Crystal	Theory	Remark	Result
CHC(C)OH* on Ir(100)	RPBE//rev-vdW-DF2	the same calculation in rev-vdW-DF2 missed its lab check	formation energy w.r.t. CH4(g) + H2O(g) + H2(g) 4.25 eV
Rh(C2H4)Cp adsorbed on Rh(100)	RPBE//rev-vdW-DF2	the same calculation in rev-vdW-DF2 missed its lab check; a bond is so stretched that an adsorbate may be little more than its pieces; a pose with a barely broken bond is lower; some starts fell apart, so it may be short-lived	formation energy E_f with respect to solid rhodium and gaseous CH4 and H2 7.93 eV